Calculated properties

pristine (0001) facet of Ru, ordered monolayer of the carboxylic acid C7H5F9O2 (R-COOH → RCOO* + ½ H2, R = 1H,1H,2H,2H-perfluorohexyl), 2.27 molecules/nm², 1 per cell by optB88-vdW on rev-vdW-DF2 geometries (remark: not checked against measurements; noisy by about 0.05 eV) => substrate work function before coating 5.32 eV
platinum (space group Fm-3m, cubic), substitutional Sc (Pt site) at the 1/2⟨110⟩ dislocation of 60° character, b = 1/2⟨110⟩, line direction ⟨110⟩, slip plane (111), defect spacing of 8.3 Å along the line by RPBE on PBEsol geometries (remark: the same calculation in r2SCAN missed its lab check in other metals) => defect–dislocation binding energy, positive for attraction 0.16 eV
β-gallia, (Li_Ga + Hf_Ga) complex, charge +1, spin 1, on the Ga site with 4 O at a mean 1.84 Å and the Ga site with 6 O at a mean 2.00 Å, about C1 symmetry, nucleus: Ga with 4 O at 1.82 to 1.89 Å, 3.55 Å from the atom with the most spin by DD-PBE0 on HSE06 geometries (remark: the sign means little, as η is near 1) => C_Q(⁶⁹Ga) -23.5 MHz
Si(100)-(2×1) with one OH and one H coadsorbed on each dimer in a non-alternating arrangement along the row, B atom (bonded to 3 C, and to O of the surface) of intact adsorbed BMe3, coverage 0.85 × 10¹⁴ cm⁻² by HSE06 ΔSCF on r²SCAN+rVV10 geometries (remark: its lab check passed, but had no case like this; the surface is metastable, as it has a lower form) => BE(B 1s) relative to E_vac of the surface prior to adsorption (single-line experimental calibration) 193.38 eV
amorphous indium zinc oxide with an atomic In:Zn ratio of 1:3, Zn atom (bonded to 4 O; 3.71 Å from the defect) at an O vacancy holding one H (charge +1; as H on metal; the missing O was bonded to 1 In and 3 Zn; nearest metals Zn at 1.8 Å, In at 2.1 Å, Zn at 2.5 Å, Zn at 2.6 Å and Zn at 2.9 Å) by LAK on r²SCAN geometries (remark: such values missed their lab check; a learned potential made the glass) => zinc-67 quadrupolar coupling C_Q 17.8 MHz
2H-aluminum nitride, Ag_Al defect, charge -1, spin 1/2, about C3v symmetry, nucleus: Al with 4 N at 1.86 to 1.91 Å, 1.86 Å from the atom with the most spin, mean of 3 alike by DD-PBE0 on HSE06 geometries => e²qQ/h of ²⁷Al 4.00 MHz, ∫(ρ↑ − ρ↓) dV over the atom's Voronoi cell 0.000 electrons
bare Ir(111), band of the bend of CH bonded to two C and Ru (mixed with the rock of CH2 bonded to two C; the 4th highest in wavenumber of 5 such; 8 modes per cell) at the reacting site after the step Ru(EtCp)2 → C14H17Ru* + H* (Ru(EtCp)2 dissociates at a C-H bond of an ethyl's CH3), 1.0 nm² cell by r²SCAN+rVV10 (remark: such values missed their lab check in r2SCAN+rVV10; the product may have lower forms) => harmonic vibrational frequency of the band's lowest mode 833 cm-1, maximum harmonic wavenumber among the band's modes 927 cm-1
gas-phase silylation Mo((CH3)3CN)2Cl2 + Si2H6 → Mo((CH3)3CN)2(SiH3)Cl + SiH3Cl by ωB97X-D3(BJ) => reacting Mo-Cl bond length in reactant 1 2.29 Å, Mayer bond order of the first reactant's reacting molybdenum–chlorine bond 0.93, Hirshfeld partial charge on the Mo atom of the first reactant 0.70 e, reacting Si–Si bond distance in reactant 2 2.33 Å, Mayer bond order of the reactive silicon–silicon bond in reactant 2 0.95, Si Hirshfeld charge (reaction site, second reactant) 0.2 e
non-crystalline HfO2 carrying 6.7 OH per nm² of surface, F atom (bonded to Si; accepting an H bond from O) of intact adsorbed SiF2, coverage 0.84 × 10¹⁴ cm⁻² by r²SCAN ΔSCF on r²SCAN+rVV10 geometries (remark: its lab check passed, but had no case like this; one small patch, and a learned potential made the glass) => BE(F 1s) relative to E_vac of the surface prior to adsorption (single-line experimental calibration) 690.36 eV
4H-silicon carbide, (C_Si + C_Si) complex, most stable configuration of each charge state by DD-r²SCAN (remark: the pair may not be bound; not checked against measurements) => relaxation volume in charge state 0 -19.3 Å^3, slope of the defect formation energy versus biaxial strain in the (001) plane (tensile positive) for charge state 0 521 meV/%, dE_f/dε for uniaxial stress ∥ [100] (ε > 0 in tension, q = 0, min. over orientations) 202 meV/%, highest slope of formation energy vs. tensile strain among defect orientations, uniaxial stress along [100], charge 0 219 meV/%
amorphous indium gallium oxide with an atomic In:Ga ratio of 2:1, O atom (neighbours Ga at 1.91 Å (which has 6 O), In at 2.06 Å (5 O), In at 2.12 Å (6 O)), quenched sample no. 5, free of defects by HSE06 ΔSCF on r²SCAN geometries (remark: not checked against measurements; a learned potential made the glass) => O 1s core-level binding energy shift relative to the O average in the defect-free film -0.50 eV
a single Hf adatom on Pd(100) by r²SCAN+rVV10 (remark: this method missed its lab check on barriers; the slab's magnetism may be an artefact) => E_d (hopping, easiest direction) 1.430 eV, exchange diffusion barrier with a surface atom 0.518 eV
the aqueous cleavage of the Si-C bond of Si(OH)3-CH2Si(OH)3 (a cluster model of SiC or SiCO) by water, 3 further explicit waters, in pure water, associative path by ωB97M-V/C-PCM//B3LYP-D4 (remark: this method missed its lab check) => Gibbs free energy of association of the separated reactants into the reactant complex at 25 °C 8.8 kJ/mol, free energy of the adduct intermediate relative to the isolated reactants at 25 °C 110.0 kJ/mol, relative Gibbs energy of TS2 at 25 °C (Si-C cleavage and 3 H transfers, separated reactants = 0) 176.7 kJ/mol, ΔG of the product complex vs. separated reactants (25 °C) -78.3 kJ/mol
SiO2 on Si(001) (model 3), Si atom (bonded to 3 O at 1.61 to 1.65 Å and 1 Si at 2.53 Å; 1.3 Å from the defect's centre; 5.6 Å into the amorphous SiO2 from the other interface) at an O vacancy (charge 0; 5.6 Å into the amorphous SiO2 from the interface) in a stack by PBEsol ΔSCF on HSE06 geometries (remark: atoms' shifts narrowly missed their lab check; one small model of the interface; the frozen core made Si's shifts 12% too large in test molecules) => Si 2p core-level shift relative to the same atom in the defect-free structure -0.62 eV, Si 2p initial-state shift referenced to the same atom without the defect -0.01 eV, Si 2p chemical shift due to final-state effects, relative to the same atom in the defect-free system -0.61 eV
reaction ScCp2Cl* → ScCpCl* + (Cp)* on Al/Sc-terminated Al3Sc(111) precovered with 15.3 Al per nm², supercell area of 2.03 nm² by optB88-vdW//rev-vdW-DF2 (remark: the same calculation in rev-vdW-DF2 missed its lab check on clean surfaces' barriers; the surface itself rearranges; the layer rearranges into a higher form than its reference, and a lower one may exist; only an estimate, as no saddle converged; it binds differently on the clean surface; DFT didn't follow the whole path; the clean surface's value is doubtful) => ΔE_TS relative to the clean surface (gas-phase reference for both) 0.52 eV
gaseous SiBr(OMe), name: bromo(methoxo)silicon by binary-encounter-Bethe (BEB) theory on G0W0 levels//ωB97X-D3(BJ) (remark: not checked against measurements) => total ionization cross section at an incident electron energy of 70 eV 12.3 Å², total ionization cross section at an incident electron energy of 100 eV 11.7 Å², total ionization cross section at an incident electron energy of 200 eV 9.04 Å², total ionization cross section at an incident electron energy of 500 eV 5.19 Å², total ionization cross section at an incident electron energy of 1000 eV 3.12 Å²